Simulation summary

the reaction IrF* → Ir* + F* on Ir(211) precovered with 11.0 O per nm², 1.09 nm² cell | rev-vdW-DF2 (remark: this method missed its lab check on clean surfaces' barriers; the layer rearranges into a higher form than its reference, and a lower one may exist; an adsorbed state may be short-lived; the barrier may be too high, as the path starts above the reactants' lowest state; the search may have missed a lower arrangement of the layer) | activation energy of the reverse reaction from the separately adsorbed products: 0.35 eV
the reaction AlH(CH3)2* → AlH(CH3)* + CH3* on Al/Ni-terminated NiAl(110) precovered with 8.5 CO per nm², 0.94 nm² cell | RPBE//rev-vdW-DF2 (remark: the layer rearranges into a higher form than its reference, and a lower one may exist) | activation energy of the reverse reaction from the separately adsorbed products: 0.19 eV
the reaction CH4* → CH3* + H* on Al-terminated RuAl(100) precovered with 5.6 CH3 per nm², 1.07 nm² cell | rev-vdW-DF2 (remark: this method missed its lab check on clean surfaces' barriers; the layer rearranges into a higher form than its reference, and a lower one may exist) | activation energy of the reverse reaction from the separately adsorbed products: 1.08 eV
reaction NH2* → NH* + H* on Rh(111) precovered with 7.9 NH per nm², 1.01 nm² cell | r2SCAN+rVV10//rev-vdW-DF2 (remark: the same calculation in rev-vdW-DF2 missed its lab check on clean surfaces' barriers; the barrier may be too high, as the path starts above the reactants' lowest state; the slab's lower magnetic state isn't used) | activation energy of the reverse reaction from the separately adsorbed products: 0.95 eV | change in transition-state energy from the clean surface, with both energies relative to the gas: 1.51 eV
reaction Si2H6* → 2 SiH3* on Si-terminated C54-TiSi2(111) precovered with 4.4 CH3CH(CH3)O per nm², 1.36 nm² cell | optB88-vdW//rev-vdW-DF2 (remark: the same calculation in rev-vdW-DF2 missed its lab check on clean surfaces' barriers; the surface itself rearranges; an adsorbed state may be short-lived; the layer has a lower arrangement that the search missed; counts from the reactant's rearranged layer; the top may be too high, as its layer is in a higher form than the reactant's; the search may have missed a lower arrangement of the layer; only an estimate, as no saddle converged) | activation energy of the reverse reaction from the separately adsorbed products: 0.69 eV
elementary step CHC* → C2* + H* on CoSi(100) (Co/Si termination, Si precoverage 13.7 nm⁻²), 1.17 nm² cell | RPBE//rev-vdW-DF2 (remark: the surface itself rearranges; the layer rearranges into a higher form than its reference, and a lower one may exist) | activation energy of the reverse reaction from the separately adsorbed products: 1.31 eV
MoOI3* → MoOI2* + I* on Mo(110) already carrying 14.3 × 10¹⁴ Si adatoms/cm², 1.12 nm² cell | RPBE//rev-vdW-DF2 (remark: the surface itself rearranges) | activation energy of the reverse reaction from the separately adsorbed products: 0.17 eV
reaction CHC* → CH* + C* on Al/Sc-terminated Al3Sc(111) precovered with 13.8 N per nm², 1.16 nm² cell | rev-vdW-DF2 (remark: this method missed its lab check on clean surfaces' barriers; the surface itself rearranges; the layer rearranges into a higher form than its reference, and a lower one may exist; an adsorbed state may be short-lived; an adsorbed atom has sunk below the surface; the layer has a lower arrangement that the search missed; the barrier may be too high, as the path starts above the reactants' lowest state; counts from the reactant's rearranged layer; the top may be too high, as its layer is in a higher form than the reactant's; the layer is metastable) | activation energy of the reverse reaction from the separately adsorbed products: 2.29 eV
splitting of RuCl2(CO)2* into RuCl2(CO)* and CO* on the (0001) face of ruthenium with preadsorbed nitrogen at 5.9 × 10¹⁴ cm⁻², 1.02 nm² cell | optB88-vdW//rev-vdW-DF2 (remark: the same calculation in rev-vdW-DF2 missed its lab check on clean surfaces' barriers; the layer rearranges into a higher form than its reference, and a lower one may exist; the barrier may be too high, as the path starts above the reactants' lowest state; the saddle has no imaginary mode on a rigid slab) | activation energy of the reverse reaction from the separately adsorbed products: 1.33 eV
elementary step HCl* → Cl* + H* over the silicon-terminated (112) facet of tetragonal MoSi2 with fluorine preadsorbed at 9.7 atoms nm⁻², 1.24 nm² cell | r2SCAN+rVV10//rev-vdW-DF2 (remark: the same calculation in rev-vdW-DF2 missed its lab check on clean surfaces' barriers; the surface itself rearranges; the layer rearranges into a higher form than its reference, and a lower one may exist; may include a further rebuilding of the surface) | activation energy of the reverse reaction from the separately adsorbed products: 1.18 eV
reaction SiH3Cl* → SiH3* + Cl* on Si-terminated NiSi2(111) precovered with 3.3 (EtCp) per nm², 1.54 nm² cell | RPBE//rev-vdW-DF2 (remark: the layer rearranges into a lower form than its reference; the layer has a lower arrangement that the search missed; the barrier may be too high, as the path starts above the reactants' lowest state; the surface itself rearranges; the search may have missed a lower arrangement of the layer) | activation energy of the reverse reaction from the separately adsorbed products: 1.22 eV
reaction SiH2Cl2* → SiHCl2* + H* on Si-terminated CoSi2(111) precovered with 6.3 CH2CHCH2 per nm², 1.12 nm² cell | optB88-vdW//rev-vdW-DF2 (remark: the same calculation in rev-vdW-DF2 missed its lab check on clean surfaces' barriers; the surface itself rearranges; an adsorbed state may be short-lived; the search may have missed a lower arrangement of the layer; the barrier may be too low, as DFT didn't follow the whole path; a lower path may have been missed) | activation energy of the reverse reaction from the separately adsorbed products: 0.60 eV